At the r2SCAN+rVV10 level, the (011) surface of orthorhombic MnTaN2 (Cmcm, no. 63) shows a surface energy γ of 2.38 J m⁻².

At the r2SCAN level, the (22-1) surface of monoclinic Zr5O2 (C2/c, no. 15) shows a surface energy γ of 1.80 J m⁻².

According to r2SCAN, the (0001) surface of trigonal Ag2Al3C (P-3m1, no. 164) has a surface energy γ of 0.87 J m⁻².

According to r2SCAN, the (11-1) surface of monoclinic Ag3VO4 (C2/c, no. 15) has a surface energy γ of 0.40 J m⁻².

At the r2SCAN level, the (10-1) surface of K12Zn5GeS12 (P1) shows a surface energy γ of 0.22 J m⁻².

According to r2SCAN, the (110) surface of monoclinic ScAg3Hg2 (C2/m, no. 12) (remark: perhaps lowered by a distortion) has a surface energy γ of 1.00 J m⁻².

At the r2SCAN level, the (10-1) surface of monoclinic GaSbO4 (P21/c, no. 14) shows a surface energy γ of 1.30 J m⁻².

According to r2SCAN, the (111) surface of orthorhombic YZrRe2Os2 (Cmc21, no. 36) has a surface energy γ of 2.71 J m⁻².

According to r2SCAN, the (100) surface of half-Heusler TiFeSb has a surface energy γ of 1.60 J m⁻².

According to PBEsol, the (110) surface of tetragonal ZrAg6Al2 (I4/mmm, no. 139) has a surface energy γ of 1.24 J m⁻².

According to r2SCAN+rVV10, the (001) surface of tetragonal NaIr4GaAl2Ge (P4/nmm, no. 129) has a surface energy γ of 0.41 J m⁻².

At the PBEsol level, the (201) surface of orthorhombic ScNi4Si (Cmmm, no. 65) (treated as non-magnetic) shows a surface energy γ of 2.24 J m⁻².

According to r2SCAN, the (041) surface of KNa10Al11O22 (Cm) (remark: may be polar) has a surface energy γ of 1.37 J m⁻².

At the r2SCAN level, the (10-14) surface of rhombohedral Li4BiNb3O12 (R3, no. 146) shows a surface energy γ of 0.94 J m⁻².

According to r2SCAN+rVV10, the (100) surface of orthorhombic Zn2BeS3 (Cmc21, no. 36) has a surface energy γ of 0.68 J m⁻².

At the r2SCAN level, the (100) surface of BaPtGe (P213) shows a surface energy γ of 0.95 J m⁻².